First-principles data

Formula & Symmetry & Case & Method & Result \\
\hline
monoclinic In$_{2}$Au$_{2}$Rb & C2/m, no. 12 & - & DFT-r2SCAN & formation energy per atom -0.34 eV per atom \\
tetragonal MgScY & I4mm, no. 107 & - & DFT-r2SCAN & net magnetic moment μ 0.36 μB per atom \\
trigonal NpPtMgO$_{6}$ & P$\bar{3}$1c, no. 163 & - & DFT-r2SCAN & μ_0M_s 0.11 T \\
hexagonal ScAgO$_{2}$ & P6$_{3}$/mmc, no. 194 & - & DFT-r2SCAN & rigidity modulus 39.5 GPa; Young's modulus E 108 GPa; Poisson ratio (ν) 0.37; ρ$_{calc}$ 5.57 g/cc; bulk modulus −V(∂P/∂V) 133 GPa; universal anisotropy index A^U 7.2 \\
CsNbB2O6 & Pmn21 & - & DFT-r2SCAN & magnitude of the Nb quadrupole coupling constant 9.98 MHz; maximum niobium nuclear quadrupole resonance (NQR) frequency 1.56 MHz; principal EFG component V$_{zz}$ at the B site 2.52 ×10²¹ V/m²; η$_{Q}$(B) 0.24; magnitude of the B quadrupole coupling constant 2.48 MHz; maximum boron nuclear quadrupole resonance (NQR) frequency 1.25 MHz \\
monoclinic B$_{3}$S$_{3}$Br$_{3}$ & P2$_{1}$/c, no. 14 & - & DFT-HSE06 & calculated minimum direct band gap 4.48 eV; calculated band gap including spin-orbit coupling 4.36 eV \\
triclinic C$_{13}$H$_{14}$N$_{2}$O$_{6}$ & P1, no. 1 & - & r²SCAN+rVV10 & number of 2p electrons per nitrogen atom in filled states 3.2; normalized first moment of the occupied N 2p projected density of states about the VBM -6.17 eV \\
tetragonal Pd$_{14}$FeV & P4/mmm, no. 123 & - & DFT-r2SCAN & number of 3d electrons per vanadium atom in filled states 3.6; centre of gravity of the occupied V 3d states with respect to the Fermi energy -2.13 eV; number of 3d electrons per iron atom in filled states 6.3; centre of gravity of the occupied Fe 3d states with respect to the Fermi energy -4.14 eV; number of 4d electrons per palladium atom in filled states 9.3; centre of gravity of the occupied Pd 4d states with respect to the Fermi energy -2.73 eV \\
monoclinic HfScCa$_{2}$P$_{4}$ & P2/m, no. 10 & - & DFT-r2SCAN & Ca 3d PDOS at E$_{F}$ (states/eV/Ca atom) 0.13; Sc 3d PDOS at E$_{F}$ (states/eV/Sc atom) 0.14; Hf 5d PDOS at E$_{F}$ (states/eV/Hf atom) 0.13; P 3p PDOS at E$_{F}$ (states/eV/P atom) 0.43 \\
monoclinic HgRbSiTe$_{3}$ & C2/m, no. 12 & - & r²SCAN+rVV10 & distance to the convex hull 33 meV atom⁻¹; cohesive energy of the solid 2.77 eV per atom; ρ$_{calc}$ 5.49 g/cc; energy of formation including the spin-orbit interaction -0.449 eV per atom \\
tetragonal TlPt$_{5}$P & P4/mmm, no. 123 & - & DFT-r2SCAN & Fermi-level DOS including spin-orbit effects 0.20 per eV per atom \\
monoclinic CuRhNi$_{3}$ & P2$_{1}$/m, no. 11 & - & DFT-r2SCAN & number of 3d electrons per nickel atom in filled states 8.8; centre of gravity of the occupied Ni 3d states with respect to the Fermi energy -2.08 eV; number of 4d electrons per rhodium atom in filled states 8.3; centre of gravity of the occupied Rh 4d states with respect to the Fermi energy -3.22 eV; number of 3d electrons per copper atom in filled states 9.7; centre of gravity of the occupied Cu 3d states with respect to the Fermi energy -2.92 eV \\
rhombohedral Zr$_{2}$Te$_{3}$ & R$\bar{3}$c, no. 167 & - & r²SCAN+rVV10 & rigidity modulus 31.8 GPa; Young's modulus E 81.2 GPa; Poisson ratio (ν) 0.28; ρ$_{calc}$ 6.38 g/cc; bulk modulus −V(∂P/∂V) 58.6 GPa; universal anisotropy index A^U 0.77 \\
orthorhombic K$_{2}$HI$_{2}$O$_{6}$Cl & Pca2$_{1}$, no. 29 & - & DFT-r2SCAN & B$_{0}$ 26 GPa \\
Cs4U(SCN)8 & P4/n & - & r²SCAN+rVV10 & electron effective mass m$_{n}$* (density of states) 5.8 m0; conduction band effective density of states N$_{c}$ at 300 K 3.5e+20 per cm³; ΔE to next CB (same spin) 0.00 eV; opposite-spin CB edge relative to the overall CB minimum 0.80 eV; m*$_{DOS}$,h 15 m0; effective density of states at the valence band edge at 300 K 1.5e+21 per cm³ \\
rhombohedral Bi$_{2}$Ba$_{3}$Te$_{2}$S$_{4}$ & R$\bar{3}$m, no. 166 & - & r²SCAN+rVV10 & distance to the convex hull 29 meV atom⁻¹; cohesive energy of the solid 4.11 eV per atom; ρ$_{calc}$ 5.67 g/cc; energy of formation including the spin-orbit interaction -1.428 eV per atom \\
tetragonal Rh$_{5}$Sc$_{3}$B$_{2}$ & P4/mbm, no. 127 & - & DFT-r2SCAN & unscreened Drude plasma frequency ħω_p 3.66 eV; lowest bare plasma energy over all polarisations 2.71 eV; lowest plasmon energy 13.32 eV; plasmonic quality factor −ε$_{1}$/ε$_{2}$ at 633 nm 0.01; α$_{s}$ (opaque sample) 46 %; luminous transmittance T$_{lum}$ for a 10 nm thin film 32 % \\
orthorhombic Sn$_{3}$Co$_{2}$Zr$_{3}$ & Cmcm, no. 63 & Mössbauer signal from 119Sn nuclei & DFT-r2SCAN & average Mössbauer isomer shift (IS) referenced to CaSnO$_{3}$ or SnO$_{2}$ 1.63 mm/s \\
NbW2Mo & Immm & - & DFT-r2SCAN & density of states at the Fermi level 0.40 per eV per atom \\
rhombohedral Ta$_{4}$Ti & R$\bar{3}$m, no. 166 & - & DFT-r2SCAN & Ta–Ta nearest-neighbor distance 2.82 Å; shortest Ti–Ta bond length 2.85 Å \\
monoclinic Co$_{2}$UGe$_{2}$ & C2/m, no. 12 & - & DFT-r2SCAN & maximum local spin magnetic moment μ$_{spin}$ within a sphere 2.04 μ_B \\
DyCoGa$_5$ & No. 123 & - & DFT-r2SCAN & atomic volume 16.8 A^3/atom \\
tetragonal Pd$_{9}$Mg$_{2}$Te & P4/mmm, no. 123 & - & DFT-r2SCAN & calculated band gap 0.00 eV \\
Y2MgRh3Ge4 & P-4m2 & - & DFT-r2SCAN & abs. cross section per particle volume (small sphere in water, 400–700 nm) 23 μm²/μm³; abs. cross section per particle volume (small sphere in water, 700–1350 nm) 6.7 μm²/μm³ \\
monoclinic Pt$_{3}$Rh$_{4}$Ru$_{2}$ & C2/m, no. 12 & - & DFT-r2SCAN & Ru–Ru nearest-neighbor distance 2.60 Å; shortest Ru–Rh bond length 2.64 Å; shortest Ru–Pt bond length 2.65 Å; shortest Rh–Pt bond length 2.68 Å \\
tetragonal Al$_{3}$Ni$_{2}$Fe & P4/mmm, no. 123 & - & DFT-r2SCAN & formation energy per atom -0.52 eV per atom \\
rhombohedral Ga$_{2}$Fe$_{7}$Y$_{3}$ & R$\bar{3}$m, no. 166 & - & DFT-r2SCAN & atomic volume 16.2 A^3/atom \\
tetragonal MgY$_{2}$Si$_{2}$ & P4/mbm, no. 127 & - & DFT-r2SCAN & rigidity modulus 65.0 GPa; Young's modulus E 154 GPa; Poisson ratio (ν) 0.18; ρ$_{calc}$ 3.94 g/cc; bulk modulus −V(∂P/∂V) 81.0 GPa; universal anisotropy index A^U 0.42 \\
Ta3NbGa2C2 & P3m1 & - & DFT-r2SCAN & principal EFG component V$_{zz}$ at the Nb site 3.64 ×10²¹ V/m²; η$_{Q}$(Nb) 0.00; magnitude of the Nb quadrupole coupling constant 28.1 MHz; maximum niobium nuclear quadrupole resonance (NQR) frequency 4.69 MHz \\
rhombohedral Cu$_{9}$Sc$_{2}$Ca & R$\bar{3}$m, no. 166 & - & DFT-r2SCAN & unscreened plasma frequency 4.44 eV; root-mean-square Fermi velocity 4.16 ×10⁵ m/s; interconnect figure of merit ρλ 11.5 ×10⁻¹⁶ Ω m²; minimum plasma frequency 4.37 eV; maximum Drude plasma frequency 4.57 eV; resistivity × MFP along the best axis 11.0 ×10⁻¹⁶ Ω m² \\
hexagonal Rh$_{3}$MgB$_{2}$ & P6/mmm, no. 191 & - & DFT-r2SCAN & mean Mg Bader volume 6.4 Å^3; mean Rh Bader volume 18.0 Å^3; mean B Bader volume 7.3 Å^3 \\
hexagonal CuYGe & P6$_{3}$/mmc, no. 194 & - & DFT-r2SCAN & ρλ figure of merit along the worst transport axis 63.8 ×10⁻¹⁶ Ω m² \\